{"compound": "m-hafnium(IV) oxide", "system": "Ti-on-Hf substitution next to Li at an interstitial site (Ti(Hf)–Li(i)), net spin 1 μB at charge 0 and 2 μB at charge -1", "method": "DD-r²SCAN", "acceptor ionization energy (0/-) [eV]": 5.26, "(0/-) defect level below the bottom of the conduction band [eV]": 1.32}
{"compound": "amorphous multicomponent oxide with In, Ga and Zn cations in a mole ratio of 10:1:1", "system": "O atom (of a hydroxyl; neighbours In at 2.08 Å (which has 3 O), In at 2.21 Å (6 O), In at 2.43 Å (5 O); H at 1.017 Å; 1.02 Å from the defect) at interstitial H (charge -1; as a hydroxyl; nearest metals In at 2.6 Å, In at 2.6 Å, In at 2.7 Å, In at 2.8 Å and In at 3.1 Å)", "method": "DFT (r2SCAN)", "remark": "such values missed their lab check; a learned potential made the glass; it may ionize in a larger cell; metals trap two of the electrons, and in HSE06 such forms are almost never as stable as charge +1", "¹⁷O quadrupole coupling constant (C_Q) [MHz]": -3.96, "quadrupolar asymmetry": 0.38}
{"compound": "lone Pd adatom on stepped Ag(111) at the B step (triangular microfacet)", "method": "r²SCAN+rVV10", "first-neighbour Ag distance at the step foot [angstrom]": 2.64, "QTAIM charge at the foot of the step [e]": -0.23, "magnitude of the Hirshfeld spin moment at the step's foot [μB]": 0.00}
{"compound": "gas-phase reaction CH3C(CH3)NCHCH2 → CH3C(CH3)NH + C2H2", "method": "optB88-vdW//PBE0-D3(BJ)", "remark": "not checked against measurements", "enthalpy of reaction at 298 K [kJ mol⁻¹]": 156.4}
{"compound": "oxygen interstitial near the heterointerface of an amorphous HfO2 film on amorphous InGaZn4O7", "system": "0.5 Å into the amorphous InGaZn4O7 from interface 1, bonded to 1 Ga + 1 In + 2 Zn at charge 0, bonded to 1 Ga + 1 In + 2 Zn at charge -2, Fermi level at the VBM of amorphous InGaZn4O7, against O2 molecules", "method": "hybrid DFT (HSE06)", "remark": "one site in one model; includes a wider rearrangement of the stack; the defect moves or rebonds away from this site; not checked against measurements", "E_form(q = 0) [eV]": 0.48, "E_form(q = -1) [eV]": 2.68, "E_form(q = -2) [eV]": 4.32}
{"compound": "WSi2(112) surface reaction WO2Cl2* → WOCl2* + O* (tetragonal structure, Si-terminated slab, 12.1 at./nm² of preadsorbed O)", "system": "1.24 nm² cell", "method": "harmonic transition-state theory on rev-vdW-DF2", "remark": "this method missed its lab check on clean surfaces' barriers; the surface itself rearranges; the layer rearranges into a higher form than its reference, and a lower one may exist; an adsorbed state may be short-lived; it may split as it lands; the barrier may be far too high, as the path may not begin at the reactant's lowest pose; may include a further rebuilding of the surface; only an estimate, as no saddle converged; may be too fast, as any rise to the separated fragments isn't counted", "log10(k_f/s⁻¹) at 200 °C": 9.1, "log10(k_f/s⁻¹) at 300 °C": 9.7, "log10(k_f/s⁻¹) at 400 °C": 10.1}
{"compound": "amorphous Ga-Zn mixed oxide with a molar Ga-to-Zn ratio of 5:1", "system": "Ga atom (bonded to 4 O; 2.26 Å from the defect) at interstitial H (charge -1; as a hydroxyl; nearest metals Ga at 2.3 Å, Ga at 2.5 Å, Ga at 2.6 Å, Zn at 2.7 Å and Ga at 2.9 Å)", "method": "DFT (r2SCAN)", "remark": "not checked against measurements; a learned potential made the glass; metals trap two of the electrons; without the cell's charged background, about 0.2 eV higher per unit of positive charge; with the core hole its sign may differ", "Ga 1s binding energy shift in the initial-state approximation, relative to the Ga mean in the pristine film [eV]": 0.36, "initial-state ΔBE(Ga 1s) vs. the same atom without the defect [eV]": -0.30}
{"compound": "amorphous In-Ga-Zn oxide (In:Ga:Zn = 1:4:1)", "system": "O atom (bonded to 1 In, 2 Ga and 1 Zn; 2.63 Å from the defect) at interstitial H (charge -1; as H on metal; nearest metals In at 1.7 Å, Ga at 2.6 Å, In at 2.7 Å, Ga at 2.8 Å and Zn at 2.8 Å)", "method": "LAK on r²SCAN geometries", "remark": "such values missed their lab check; a learned potential made the glass; usually not the lowest form at this charge; the sign means little, as η is near 1", "¹⁷O quadrupole coupling constant (C_Q) [MHz]": -2.83}
{"compound": "β-trisilicon tetranitride", "system": "Si-on-N antisite next to a Ti-on-Si substitution (Si(N)–Ti(Si)), charge +3, spin 1, on the N site with 3 Si at a mean 1.74 Å, about Cs symmetry, nucleus: N with 3 Si at 1.74 to 1.78 Å and 1 Ti at 2.59 Å, 2.59 Å from the atom with the most spin, mean of 2 alike", "method": "hybrid DFT (HSE06)", "nitrogen-14 hyperfine interaction tensor eigenvalue closest to zero [MHz]": 1.66, "intermediate-magnitude principal value of the ¹⁴N hyperfine tensor [MHz]": 2.20, "A(¹⁴N) principal value (largest in magnitude) [MHz]": 3.09, "core contribution to A_iso(¹⁴N) [MHz]": -0.04}
{"compound": "lateral Cu diffusion within the coincidence-lattice interface of Al(111) on N-terminated TiN(111)", "system": "matched at 13:12 surface cells, rotated by 16.1°, TiN strained by -1.7% and -1.7%", "method": "DFT (r2SCAN)", "remark": "this method missed its lab check; an idealized interface; the clean interface may be only metastable", "E_m(Cu_Al–V_Al) along [-101] [eV]": 0.78, "E_m(Cu_Al–V_Al) along [1-21] [eV]": 0.78, "E_m(Cu_i) along [-101], interstitial or interstitialcy [eV]": 1.02, "E_m(Cu_i) along [1-21], interstitial or interstitialcy [eV]": 1.02}
{"compound": "second transition state in the aqueous cleavage of the Si-B bond of SiF3-BH3⁻ (a cluster model of boron-doped silicon) by water", "system": "3 further explicit waters, in pure water, associative path; at this point: H transfer", "method": "B3LYP-D4/C-PCM", "length of the Si–B bond to the leaving group [angstrom]": 2.000, "magnitude of the imaginary frequency ν‡ [cm^-1]": 497}
{"compound": "rutile titanium(IV) oxide", "space_group": "P42/mnm, #136", "system": "Co-on-Ti substitution (Co(Ti)), charge 0, spin 1/2, about C1 symmetry, nucleus: O with 3 Ti at 1.92 to 2.01 Å, 4.05 Å from the atom with the most spin", "method": "hybrid DFT (HSE06)", "remark": "a lower, rearranged state exists", "isotropic ¹⁷O hyperfine constant A_iso [MHz]": -0.44, "A_dip(¹⁷O) (A∥ = A_iso + 2A_dip) [MHz]": -0.54, "N↑ − N↓ in the atom's Voronoi cell [electrons]": 0.002, "PAW-sphere p spin population of the atom [electrons]": 0.002}